At the r2SCAN meta-GGA level, polar o-ZrO2 with 12.5% of the cations replaced by La and 3.12% of the O sites left vacant as compensation (film constrained in plane to the (001) net of the polar phase, biaxially strained by -2%, own lowest-energy orientation, alloy modeled by one Zr28La4O62 SQS) (remark: not checked against measurements; the best-oriented polar phase is strongly distorted) shows an energy relative to the monoclinic film of -28.3 meV per formula unit.